Computed values

According to PBEsol on r2SCAN+rVV10 geometries, a freestanding (001)-oriented monoclinic HfO2 (P21/c) thin film with a thickness of 6 cation layers (under -3% biaxial strain, clean surfaces) (remark: not checked against measurements) has a surface energy per unit area (mean of both faces, relative to the equally strained crystal) of 1.55 J m-2, a ΔE vs. unstrained bulk m-phase (P21/c) of 486.9 meV per cation, an energy of the corresponding bulk at the same strain with respect to unstrained monoclinic (P21/c) bulk of 87.8 meV per cation and an absolute vacuum-level difference between the two surfaces of 0.00 eV.
According to PBEsol on r2SCAN+rVV10 geometries, a slab model of the orthorhombic Pca21 ZrO2 (001) surface (free-standing, 6 cation layers) (polar axis [001], positive face: F⁻ added, negative face: O → F, 1 each per 27 Å²) (remark: not checked against measurements) has a surface energy per unit area (mean of both faces, relative to the crystal and free HF and H2O at 0 K) of 0.96 J m-2, an E − E_ref (ref.: bulk monoclinic P21/c with isolated HF and H2O at 0 K) of 320.2 meV per cation, an energy of the parent bulk crystal relative to the bulk monoclinic (P21/c) phase of 52.3 meV per cation and an electron potential energy in vacuum outside the positive polar surface minus that outside the negative one of -1.02 eV.